Simulation summary

Crystal; Case; Functional; Remark; Quadrupole coupling C_Q of ⁶⁷Zn [MHz]; Field-gradient asymmetry η
amorphous phase of InGaZnO4 (3 K/ps quench); "Zn atom (bonded to 4 O; 3.51 Å from the defect) at an O vacancy holding one H (charge -1; as H on metal; the missing O was bonded to 1 Ga and 3 Zn; nearest metals Zn at 2.0 Å, Ga at 2.0 Å, In at 2.1 Å, Zn at 2.8 Å and Ga at 2.9 Å)"; r2SCAN; "such values missed their lab check; a learned potential made the glass; metals trap two of the electrons, and in HSE06 such forms are almost never as stable as charge +1; the sign means little, as η is near 1"; 15.2; 0.96